First-principles data

| Formula | Symmetry | System | Method | Result |
|---|---|---|---|---|
| AlCr2SnTi4 | I-42d, tetragonal | - | PBEsol+DMFT at 600 K with a fixed double counting, paramagnetic | gap in the paramagnetic DMFT spectral function 0.0 eV; DMFT mass enhancement 2.37; DMFT Sommerfeld coefficient per mole of formula units 67.0 mJ/(mol K²); instantaneous local moment (DFT+DMFT) 2.72 μ_B; DMFT local moment m_loc on long timescales 1.68 μ_B |
| As4BaCo2Nb2 | Pmna, orthorhombic | - | r2SCAN+rVV10 | calculated density 6.20 g/cc; energy relative to competing phases 94 meV atom⁻¹; cohesion energy 4.85 eV per atom; DOS at EF 0.31 per eV per atom |
| AlBe2N4P | I-42m, tetragonal | - | DFT (r2SCAN) | ΔHf -1.29 eV per atom |
| As2S15Sc8 | P-1, triclinic | NSP calculation | r2SCAN+rVV10 | calculated density 3.12 g/cc; cohesion energy 5.21 eV per atom |
| Co4In3Pd2Sc3(01-14) | P-3m1, trigonal | - | DFT (r2SCAN) | surface energy per unit area 1.55 J/m^2 |
| Ba2Bi2OSe4 | Pnma, orthorhombic | - | DFT (r2SCAN) | ΔHf -1.50 eV per atom |
| PdC | P3 | - | r2SCAN+rVV10 | calculated density 8.15 g/cc; energy relative to competing phases 65 meV atom⁻¹; cohesion energy 6.01 eV per atom; DOS at EF 0.65 per eV per atom |
| BaOPbSr2 | P4/mmm, tetragonal | - | r2SCAN+rVV10 | ΔHf -1.66 eV per atom |
| Ba2SnGeO6 | P-3m1 | - | DFT (r2SCAN) | average volume per atom 15.5 Å³/atom |
| ScTh2PN2S | R3m | - | hybrid DFT (HSE06) | calculated band-gap energy 1.91 eV |
| O5V2Zr | Cmcm, orthorhombic | - | DFT (r2SCAN) | maximum atomic magnetic moment μ_max 1.46 μ_B; magnetic polarization J 0.00 T; ferromagnetic stabilization energy relative to the lowest competing magnetic order -11 meV per magnetic atom |
| O6TiZr2 | P2_12_12_1, orthorhombic | - | DFT (r2SCAN) | average volume per atom 11.4 Å³/atom |